Calculated properties

non-crystalline In–Ga–Zn oxide with [In]:[Ga]:[Zn] = 1:1:4, Zn atom (neighbours O at 1.92, 2.00 and 2.02 Å; H at 1.67 Å; nearest metal Zn at 2.86 Å; 1.67 Å from the defect) at interstitial H (charge -1; as H on metal; nearest metals Zn at 1.7 Å, In at 2.0 Å, Zn at 2.8 Å, In at 3.3 Å and Zn at 3.4 Å) | LAK ΔSCF on r2SCAN geometries (remark: not checked against measurements; a learned potential made the glass; usually not the lowest form at this charge; without the cell's charged background, about 0.2 eV higher per unit of positive charge) | core-level Zn 2p binding-energy shift (relative to its element's mean in the defect-free film) 0.14 eV